Calculations on a film of CdSnAs2 (101) (I-42d) on Ba2ZnN2 (110) (I4/mmm) with r2SCAN+rVV10 yield a work of separation W_sep of 0.69 J m-2, a minimum distance across the interface d_min of 2.33 Å and a potential step due to the interface dipole of 1.79 eV.
With r2SCAN+rVV10, we obtain for Pm-3m ZrRu(100) on R-3c Ga2O3(01-12) a minimum distance across the interface d_min of 2.13 Å and a potential step due to the interface dipole of -0.08 eV.
With r2SCAN+rVV10, we obtain for a film of WC (10-10) (P-6m2) on CdTe (100) (F-43m) a minimum distance across the interface d_min of 2.23 Å and a potential step due to the interface dipole of 0.08 eV.
Calculations on the GaN–Al0.125Ga0.875N heterointerface, (0001) orientation, at the in-plane lattice constant of GaN with HSE06 + SOC (remark: this method failed a lab check: barrier for holes) yield a VBO (first layer relative to the second layer) of 0.089 eV.
Calculations on the YAg (110) (Pm-3m)/SiO2 (110) (I-42d) interface with r2SCAN+rVV10 with HSE06 band edges (remark: this method failed a lab check: a barrier's change between two metals on one substrate) yield an n-type Schottky barrier of 1.93 eV and a p-type Schottky barrier of 5.90 eV.
With r2SCAN with HSE06 band edges, we obtain for the ZrB2/GaN (10-10) contact (remark: this method failed its lab check) an n-type Schottky barrier of 0.55 eV and a p-type Schottky barrier of 2.61 eV.
With r2SCAN+rVV10 with HSE06 band edges, we obtain for Re (0001) on top of Ta3N5 (011) an n-type Schottky barrier of 0.40 eV.
With r2SCAN+rVV10 with HSE06 band edges, we obtain for NiAl(110) on Ti-ended CaTiO3(010) (orthorhombic perovskite structure) an n-type Schottky barrier of 0.44 eV.
With r2SCAN+rVV10, we obtain for a film of LaAlO3 (01-12) (R-3c) (distorted by relaxation) on 1L-WS2 (remark: this method missed its lab check) an out-of-plane electronic dielectric constant of the film of 4.41.
Calculations on an a-La0.5Ta0.5O1.22N0.52 gate dielectric on 3C-SiC with r2SCAN with hybrid band edges (remark: a learned potential made the glass; this method failed its lab check) yield a conduction band offset (CBO, the insulator relative to the semiconductor) of 1.089 eV and a valence band offset (VBO, hole barrier) of 0.935 eV.
Calculations on the AlB2 (10-11) (P6/mmm)/BaPbO3 (001) (Imma) interface with r2SCAN+rVV10 with HSE06 band edges (remark: this method failed a lab check: a barrier's change between two metals on one substrate) yield an n-type Schottky barrier of -1.41 eV and a p-type Schottky barrier of 1.93 eV.
Calculations on Ni on a-Al2O3 with r²SCAN (remark: a learned potential made the glass) yield a workfunction of the detached gate metal of 4.392 eV and an unrelaxed work of separation of 1.655 J m-2.
Calculations on a film of YSi2 (10-11) (P6/mmm) on Ge2Sb2Te5 (0001) (P-3m1) with r2SCAN+rVV10 yield a minimum distance across the interface d_min of 3.00 Å and a potential step due to the interface dipole of -0.09 eV.
Calculations on the ZrTe2 (0001) (P-3m1)/YAlO3 (110) (Pnma) interface with r2SCAN+rVV10 with HSE06 band edges (remark: this method failed a lab check: a barrier's change between two metals on one substrate) yield an n-type Schottky barrier of 4.62 eV and a p-type Schottky barrier of 2.74 eV.
Calculations on ScPt3 on Ge(001) with r2SCAN with HSE06 band edges (remark: this method failed its lab check) yield an n-type Schottky barrier of 0.42 eV and a p-type Schottky barrier of 0.24 eV.
With r²SCAN, we obtain for RhBi on α-Ga2O3(0001) an interface energy per unit area of 1.37 J m-2.